{"compound": "CuCo", "space_group": "P63/mmc, #194", "system": "ε_biax = +1.5% in the (0001) plane, all other strains zero", "method": "revTPSS", "density of states within about 0.2 eV of the Fermi level [states/eV per atom]": 0.730, "mean Fermi velocity [10⁵ m/s]": 4.038, "spin polarisation near the Fermi level [%]": -56.21, "largest spin moment on one atom [μB]": 1.647}
{"compound": "Ge2SiP3", "system": "2D sheet, +4.5% in-plane biaxial strain", "method": "PBE", "electron affinity [eV]": 4.4}
{"compound": "SnSi5Ge5C", "space_group": "Pm, #6", "system": "-2% uniaxial strain parallel to [100]", "method": "PBEsol", "volume [Å³/atom]": 20}
{"compound": "Al6P3As2Sb", "space_group": "C2", "system": "+3.6% shear strain between [010] and [001]", "method": "PBEsol", "mean distance to the nearest neighbour [Å]": 2.414, "shortest distance from P to its first shell of neighbours [Å]": 2.372, "longest distance from P to its first shell of neighbours [Å]": 2.430}
{"compound": "Ru6AgNi", "space_group": "P-6m2", "system": "on the lattice of Co6AgNi", "method": "PBEsol", "mean distance to the nearest neighbour [Å]": 2.478, "mean distance from the Ru site to its 12 nearest neighbours [Å]": 2.513}
{"compound": "SiGe", "space_group": "R-3m, #166", "system": "at the lattice parameters of SiSn", "method": "PBEsol", "mean distance to the nearest neighbour [Å]": 2.547, "mean distance from the Ge site to its 4 nearest neighbours [Å]": 2.616}
{"compound": "SnTiHf2S8", "space_group": "Cm, #8", "system": "under biaxial strain of +1.5% in the (100) plane", "method": "MACE-MPA-0+D3(BJ) (machine-learned potential)", "volume [Å³/atom]": 21}
{"compound": "ScBN2", "space_group": "P-6m2", "system": "on the lattice of AlBN2", "method": "rev-vdW-DF2", "density of states within about 0.2 eV of the Fermi level [states/eV per atom]": 0.439, "mean Fermi velocity [10⁵ m/s]": 2.557}
{"compound": "Ag2HgSiTe4", "space_group": "I-42m", "method": "PET-OMAD-S (machine-learned potential)", "energy of formation [eV/atom]": 0.0}
{"compound": "Mo3WS6Se2", "space_group": "Cm, #8", "system": "pressure: 2 GPa", "method": "PBE", "remark": "doubtful", "mean electron mass [m_e]": 0.56}
{"compound": "Pd5Pt3Si8", "space_group": "Cm, #8", "method": "PBE", "energy of formation [eV/atom]": -0.6}
{"compound": "Ga3InO6", "space_group": "Pc, #7", "method": "SevenNet-0+D3(BJ) (machine-learned potential)", "energy of formation [eV/atom]": -1.8}
{"compound": "NiCuErSi2", "space_group": "I-4m2, #119", "method": "MACE-MPA-0 (machine-learned potential)", "volume [Å³/atom]": 15}
{"compound": "Re2WMoTe8", "space_group": "Pm", "system": "at 1.5 GPa", "method": "PBE+D3(BJ)", "volume [Å³/atom]": 24}
{"compound": "Zn4TeSe3", "space_group": "R3m, #160", "method": "MACE-MPA-0+D3(BJ) (machine-learned potential)", "elastic constant C44 [GPa]": 19.42}
{"compound": "SnCdCs2Br5Cl", "space_group": "Amm2, #38", "system": "pressure: 4 GPa", "method": "PBEsol", "longest distance from Cl to its first shell of neighbours [Å]": 2.629, "change in volume [%]": -10.84}
{"compound": "Cu3Ni2", "space_group": "R-3m, #166", "method": "SevenNet-l3i5 (machine-learned potential)", "volume [Å³/atom]": 11}
{"compound": "Mn2Ti", "space_group": "P63/mmc, #194", "system": "under biaxial strain of -2.4% in the (0001) plane", "method": "PBE", "strain normal to the (0001) plane [%]": 2.267}
{"compound": "CuTi", "space_group": "R-3m, #166", "system": "at the lattice parameters of TiAl", "method": "PBEsol", "computed band gap [eV]": 0.0}
{"compound": "Ge4SSeTe2", "space_group": "Pm", "method": "rev-vdW-DF2", "mean electron mass [m_e]": 0.25}
{"compound": "MoTiZrSi6", "space_group": "P2, #3", "method": "PBEsol", "volume [Å³/atom]": 14}
{"compound": "Zn5Se3Te2", "space_group": "Imm2", "method": "r2SCAN", "lattice constant a [Å]": 4.139, "lattice constant b [Å]": 20.71, "lattice constant c [Å]": 5.819, "density [g/cm³]": 5.453, "mean distance to the nearest neighbour [Å]": 2.488, "shortest distance from Zn to its first shell of neighbours [Å]": 2.450}
{"compound": "SnSi2CGe2", "space_group": "Imm2", "method": "LDA", "volume [Å³/atom]": 19}
{"compound": "Sn3Sb2", "space_group": "Pn-3m", "method": "PBE", "remark": "doubtful: the k-mesh, or the interpolation on it, may be too coarse", "density of states within about 0.2 eV of the Fermi level [states/eV per atom]": 0.313}